Within binary-encounter-Bethe (BEB) theory on G0W0 levels//ωB97X-D3(BJ), gaseous SbHCl (name: chlorohydridoantimony) (remark: this method missed its lab check) is found to have a peak total electron-impact ionization cross section of 8.94 Å².
An In atom (bonded to 6 O at 2.06 to 2.43 Å) in amorphous In-Ga oxide (In:Ga = 1:2) (defect-free, quenched sample 4) was studied in LAK on r2SCAN geometries (remark: such values missed their lab check, which had only other elements; a learned potential made the glass), where its quadrupole coupling C_Q of ¹¹⁵In equals 312 MHz.
The band of the rock of CH3 bonded to Si (the 3rd highest in wavenumber of 3 such; one mode per cell) at the reacting site after the step SiMe3(NMe2) → SiMe3* + NMe2* on pristine Cu(111) (0.9 nm² cell) was studied in rev-vdW-DF2 (remark: not checked against measurements; the product may have lower forms), where its infrared intensity (per cell, field normal to the surface) equals 0.0 km/mol.
Within r2SCAN on r2SCAN+rVV10 geometries, a surface Co atom (bonded to 5 Si, and to O of the adsorbate; 0.5 Å below the adsorbate-free surface's top heavy atom) beside reacted RuO4 (split into O3Ru (on Co and Si) and O (on Co and Si)) on bare CoSi2(111), ending in a Si-Co-Si trilayer (coverage 0.91 per nm²) (remark: other products may be lower) is found to have a Bader charge of Co (ground state) of -0.43 e and a Bader charge of Co (with the core hole, counting its charge) of -0.28 e.
A Hf atom (bonded to 6 O at 2.05 to 2.26 Å; 2.6 Å from the defect's centre; 3.4 Å into the amorphous HfO2 from the interface) at an O vacancy (charge 0; 5.1 Å into the amorphous HfO2 from the interface) in a stack of non-crystalline HfO2 layer over a non-crystalline Al2O3 underlayer was studied in PBEsol ΔSCF on HSE06 geometries (remark: atoms' shifts narrowly missed their lab check; one small model of the interface; the frozen core made Hf's shifts 21% too large in test molecules), where its core-level Hf 4f binding-energy shift (relative to the same atom without the defect) equals -0.58 eV, its initial-state part of the Hf 4f shift (relative to the same atom without the defect) equals -0.19 eV and its final-state (screening) part of the Hf 4f shift (relative to the same atom without the defect) equals -0.39 eV.
self-trapped holes (a peroxide at charge +2) in amorphous Ga-Zn oxide (Ga:Zn = 1:5) (on atoms within a few Å of an O site at the top of the valence band, originally bonded to Ga at 1.89 Å, Zn at 2.02 Å, Zn at 2.08 Å, Zn at 2.16 Å) was studied in DD-PBE0 (remark: a learned potential made the glass; not checked against measurements, and a related check on crystals missed; a single hole may be bound too weakly; one site in one model; includes a lasting rearrangement of the glass; a lower form of another sort isn't counted), where its effective correlation energy U equals -1.85 eV.
Within r2SCAN, interstitial H at the (100) twin boundary in monoclinic HfO2 (most stable site, charge +1, one solute atom per 1.10 nm²) (remark: no finite-size charge correction) is found to have a shortest H-O distance from the solute of 0.98 Å, a Bader charge of the H solute of 0.59 e and a Voronoi volume of the H solute of 8.6 Å³.
Within HSE06, an interstitial tantalum atom in corundum (Al2O3) (charge -1, spin 1, about C1 symmetry, nucleus: O with 4 Al at 1.82 to 2.14 Å, 3.23 Å from the atom with the most spin) (remark: this charge is never the stable one; the ground state is unsure) is found to have a net p spin on the atom (in its PAW sphere) of 0.019 electrons.
Within HSE06 on r2SCAN+rVV10 geometries, Ti-substituted Pca2₁ Hf0.5Zr0.5O2, 12.5% of cation sites ((111) film at +2% biaxial strain, one quasi-random Hf14Zr14Ti4O64 cell, lowest unconstrained path found for polarization reversal in 32 formula units) is found to have a calculated band gap (at the transition state) of 4.87 eV.
Within RPBE on rescaled rev-vdW-DF2 geometries, Ga substituting for one Sc atom in the outermost atomic layer of Sc-terminated ScSi(010) (axes c < a < b) (remark: the same calculation in rev-vdW-DF2 missed its lab check on pure metals; run without spin, though it may be magnetic) is found to have a substitution energy (Ga taken from gaseous GaH3 minus 3/2 H2, Sc returned to solid Sc) of 0.52 eV.
Within binary-encounter-Bethe (BEB) theory on G0W0 levels//ωB97X-D3(BJ), gaseous GaCl(NEt2) (name: chloro(diethylamido)gallium) (remark: this method missed its lab check) is found to have a peak total electron-impact ionization cross section of 20.8 Å².
Within r2SCAN-D4/SMD//B3LYP-D4 with 12 explicit outer waters, the dissociation of [Bi(NO3)(H2O)7]²⁺ into [Bi(NO3)(OH)(H2O)5]⁺, H2O and H⁺ in water (ligand, in any protonation state: nitrate) (remark: the same calculation in ωB97M-V/SMD missed its lab check; the method's mean absolute error on like measurements is 2.6 log units; a species often fell apart among outer waters; a species may have a lower form) is found to have a pKa at 25 °C of 2.7.
(V_O + H) near the interface of GaN(0001) with overlying Al2SiO5 (0.8 Å into the amorphous Al2SiO5 from interface 1, the Ga face, (0001), of GaN against Al2SiO5) was studied in HISS (remark: one site in one model; not checked against measurements), where its binding energy (positive if bound) relative to a free H atom (charge +1 before and after) equals 3.59 eV and its binding energy (positive if bound) relative to a free H atom (Fermi level at the CBM of GaN) equals 2.82 eV.
Within r2SCAN-D4/SMD//B3LYP-D4, HOCl + SiH(SiH3)(OSiH3)2 → HCl + SiH(OSiH3)3 (in water) (undissociated molecules at 1 mol/L in pure water, no explicit solvent) (remark: checked against only a few measurements) is found to have a Gibbs energy of reaction at 25 °C of -459.1 kJ/mol.
Within r2SCAN+rVV10, Be:HfO2 in the non-polar Pbcn phase, with Be on 3.12% of cation sites and compensating V_O on 1.56% of O sites (clamped to the polar phase's (111) plane at +2% biaxial strain, in its own lowest orientation, one quasi-random Hf31BeO63 cell) (remark: not checked against measurements) is found to have an energy relative to the polar Pca21 film of 47.3 meV per formula unit.
an O vacancy near the interface of orthorhombic HfO2(100) on amorphous SiO2 (5.0 Å into the amorphous SiO2 from interface 1, total charge 0, reaction: Si-Si + a free H atom → Si• + H-Si, or a bridge of H) was studied in r2SCAN (remark: one path at one site in one model; an end point may not be fully relaxed; may include a change elsewhere in the stack; not checked against measurements), where its reverse barrier equals 1.44 eV.
Pt on Zn's site in wurtzite ZnO (P63mc) (net spin 1 μB at charge +1 and 0 μB at charge 0) was studied in HISS (remark: the spin is unsure; such values missed their lab check), where its emission width at 0 K (hole capture at charge 0) equals 0.43 eV.
Re solute in tetragonal MoSi2 (I4/mmm) (rich limits set by the pure elements or spontaneous vacancies, ignoring other compounds) was studied in RPBE on r2SCAN geometries (remark: the same calculation in r2SCAN missed its lab check; may not be converged with the cell's size; this route is in doubt), where its equilibrium activation energy of diffusion by Mo vacancies, from its most stable site (Mo-rich) equals 9.42 eV and its equilibrium activation energy of diffusion by Mo vacancies, from its most stable site (Si-rich) equals 8.04 eV.
a single N adatom on Os(0001) was studied in transition-state theory on PBEsol with r2SCAN+rVV10's prefactor (remark: the same calculation in r2SCAN+rVV10 missed its lab check on barriers), where its rate per path of hopping in the easiest direction (25 °C) equals 7.7e-05 s⁻¹, its rate per path of hopping in the easiest direction (100 °C) equals 0.22 s⁻¹, its rate per path of hopping in the easiest direction (250 °C) equals 1900 s⁻¹ and its rate per path of hopping in the easiest direction (400 °C) equals 300000 s⁻¹.
gaseous MgC16H34N4, the monomer of Mg2(C8H17N2)4 (C8H17N2 has SMILES CC[N-]C(C)=NC(C)(C)C) (from the crystal with space group P21/c, 4 formula units per primitive cell, an ordered model of a disordered crystal) was studied in rev-vdW-DF2, where its dipole moment equals 0.11 D.
Within r2SCAN, an O atom (neighbours Ga at 1.94 Å (which has 3 O), In at 2.11 Å (5 O), In at 2.20 Å (5 O), In at 2.28 Å (6 O); 3.57 Å from the defect) at an O vacancy holding one H (charge 0; as H on metal; the missing O was bonded to 2 In and 1 Ga; nearest metals Ga at 1.9 Å, In at 2.3 Å, Zn at 2.7 Å, In at 2.7 Å and In at 3.6 Å) in amorphous InGaZnO4 (cooled at 270 K/ps) (remark: not checked against measurements; a learned potential made the glass; it may ionize in a larger cell; this form is never the stable one in HSE06) is found to have an isotropic ¹⁷O hyperfine coupling of -79.1 MHz, a principal ¹⁷O hyperfine value (smallest in size) of -70.2 MHz, a principal ¹⁷O hyperfine value (middle in size) of -70.4 MHz and a principal ¹⁷O hyperfine value (largest in size) of -96.7 MHz.
aluminum on the silicon site near the interface of SiO2 on polar-face Al0.25Ga0.75N (5.7 Å into the amorphous SiO2 from interface 2, the N face, (000-1), of Al0.25Ga0.75N against SiO2, at a site bonded to 4 O) was studied in r2SCAN (remark: one site in one model; one charge is only metastable; the same calculation in HSE06 missed its lab check), where its transition level above valence band of Al0.25Ga0.75N (+1/0) equals -0.55 eV.
Within r2SCAN, vacancy-assisted lanthanum migration in trigonal Ta2N (P-31m) (on Ta's site, paired with a vacancy of Ta) (remark: not checked against measurements) is found to have a solute-vacancy binding energy (positive if they attract) of 1.11 eV.
polar orthorhombic (Pca21) Hf0.5Zr0.5O2 with Sc on 6.25% of the cation sites and H on 3.12% of the anion sites (stress-free, one quasi-random Hf15Zr15Sc2O62H2 cell) was studied in r2SCAN+rVV10, where its effective coordination number of O equals 3.4, its mean bond length of O equals 2.135 Å, its effective coordination number of H equals 3.0 and its mean bond length of H equals 2.183 Å.